{"compound": "monoclinic Mg3Co2Ga7", "space_group": "C2/c, No. 15", "method": "r²SCAN", "Bader partial charge averaged over Mg sites [e]": 1.57, "Bader partial charge averaged over Co sites [e]": -1.08, "Bader partial charge averaged over Ga sites [e]": -0.36}